Calculated properties

Compound & Space group & System & Method & Remark & Result \\
\hline
baddeleyite-type HfO2 & - & Hf-site Sr, total magnetization (μB): 2 for q = +2, 1 for q = +1, metastable minimum for q = +1 & HSE06 & the host also self-traps holes; such energies were too low in their lab check & vertical valence-band-to-defect transition energy, initial charge +2 2.00 eV \\
sapphire (Al2O3) & - & O-site Br, total magnetization (μB): 1 for q = 0, 0 for q = -1 & HSE06 & one charge is never the lowest (negative U); such energies were too low in their lab check & E_abs for electron photoemission to the conduction band from q = -1 (vertical) 2.74 eV; vertical luminescence energy for valence-band hole capture, initial defect charge -1 5.37 eV \\
monoclinic ZrO2 & - & Zr-site Rh, total magnetization (μB): 2 for q = +1, 1 for q = 0 & r2SCAN & the host also self-traps holes; such energies were too low in their lab check & vertical valence-band-to-defect transition energy, initial charge +1 1.35 eV \\
alpha-quartz SiO2 & - & Si vacancy defect, total magnetization (μB): 0 for q = 0, 1 for q = -1, metastable minimum for q = -1 & DD-r²SCAN & a lower electronic state was found; one charge is never the lowest (negative U); such values missed their lab check & E_abs for electron photoemission to the conduction band from q = -1 (vertical) 9.13 eV; vertical luminescence energy for valence-band hole capture, initial defect charge -1 1.45 eV \\
beta-Ga2O3 & - & Ga-site Ag, 6-fold O-coordinated Ga site, mean distance 2.00 Å, total magnetic moment 0 μB for q = +2 and 1 μB for q = +1 & r2SCAN & one charge would lose its carrier to a band; the host also self-traps holes; such energies were too low in their lab check & vertical valence-band-to-defect transition energy, initial charge +2 0.59 eV \\
monoclinic InGaZnO4 & P2/m & Ga-site Re, ordered-cation model, N↑ − N↓ equivalent to 2 μB at q = +2 and 3 μB at q = +1 & r2SCAN & one charge would lose its carrier to a band; such energies were too low in their lab check & E_abs for electron photoemission to the conduction band from q = +1 (vertical) 1.13 eV; vertical luminescence energy for valence-band hole capture, initial defect charge +1 0.66 eV \\
β-Si3N4 & - & complex of Si-site P and H in an interstitial position, total magnetization (μB): 0 for q = 0, 1 for q = -1 & r2SCAN & it has rearranged away from the named sites; one charge is never the lowest (negative U); such energies were too low in their lab check & E_abs for electron photoemission to the conduction band from q = -1 (vertical) 3.15 eV; vertical luminescence energy for valence-band hole capture, initial defect charge -1 1.84 eV \\
4H-SiC & - & C-site Se, C(h) site, total magnetization 0 μ_B (q = +2) and 1 μ_B (q = +1) & HISS & such values missed their lab check & E_abs for electron photoemission to the conduction band from q = +1 (vertical) 1.54 eV; vertical luminescence energy for valence-band hole capture, initial defect charge +1 2.14 eV \\